Computed values

## GaN(10-10), with one NH2 on each top Ga and one H on each top N, band of the Ga-N stretch of NH2 bonded to Ga (2 modes per cell) at the reacting site after the step N-H* + HfCl4 → N-HfCl3* + HCl, 1.0 nm² cell
DFT (PBEsol) results
remark: not checked against measurements; the product may have lower forms; rough, from few k-points
IIR per cell (in-plane, x + y): 120 km/mol

## (101) surface of α-cristobalite SiO₂ with 4.9 Q³ silanols/nm², band of the symmetric C-H stretch of CH3 bonded to Si (3 modes per cell) at the reacting site after the step Hf-O-H* + SiMe3(NMe2) → Hf-O-SiMe3* + HNMe2 (earlier: HfCl4 binds at O-H and loses Cl as HCl, then H2O replaces the grafted group's Cl with OH, releasing HCl (three times)), computational cell 1.6 nm² in area
r2SCAN+rVV10 results
remark: such values missed their lab check in r2SCAN+rVV10; the product may have lower forms
intensity-weighted centroid of the harmonic frequencies: 3012 1/cm
anharmonic vibrational frequency in the Morse approximation: 2885 1/cm
harmonic frequency with H replaced by D: 2164 1/cm

## the reaction Rh(hfac)(CO)2* → Rh(CO)2* + hfac* on Rh(211) precovered with 4.5 Si per nm², 1.78 nm² cell, hfac: hexafluoroacetylacetonate
RPBE//rev-vdW-DF2 results
remark: DFT didn't follow the whole path; it binds differently on the clean surface; the clean surface's value is doubtful
coverage-induced shift of the transition-state energy from its clean-surface value, both relative to the gas phase: 0.71 eV

## β-Si₃N₄(0001) with 6.0 NH₂/nm² and 6.0 NH/nm², band of the Si-N stretch of NH2 bonded to Hf and Si (4 modes per cell) at the reacting site after the step N-H* + HfCl4 → N-HfCl3* + HCl, computational cell 1.5 nm² in area
DFT (PBEsol) results
remark: the product may have lower forms
average bond length for the stretching mode: 1.764 Å